| Compound | Space group | Case | Functional | Result |
|---|---|---|---|---|
| half-Heusler LaPtBi(100) | - | another cut | DFT (PBE) | surface energy 0.82 J/m² |
| HgThTe<sub>4</sub> | P4/nbm, tetragonal | - | r2SCAN+rVV10 | mean atomic volume 36.1 Å³ per atom |
| CaAl<sub>2</sub>Se<sub>4</sub> | Cccm, orthorhombic | - | r2SCAN meta-GGA | magnetization M 0.00 Bohr magnetons per atom |
| Tl<sub>2</sub>U<sub>2</sub>O<sub>7</sub> | Imma, orthorhombic | - | DFT (PBEsol) | mean atomic volume 17.3 Å³ per atom |
| K<sub>3</sub>Cu<sub>3</sub>As<sub>2</sub>(0001) | R-3m, rhombohedral | - | HSE06, with the vacuum from r2SCAN+rVV10 | IP (HSE06) 2.76 eV; HSE06 electron affinity 0.70 eV |
| (Zn, Te)-codoped GaSe (10^18.05 and 10^20.7 cm⁻³, respectively) grown at 900 °C and an anion share of 0.8 | - | - | HSE06 defect energies in mass action | base-10 logarithm of the hole concentration per cm³ 16.24; supersaturation Δμ -0.0326 eV |
| Th2CoSi3 | Imm2 | (101) surface, no spin | r2SCAN+rVV10 | surface energy 1.76 J/m² |
| Si: the Si(001) surface with 1 As, 1 Si and 2 H added, structure d46e4f | - | - | PBEsol | energy relative to the starting structure -2.76 eV |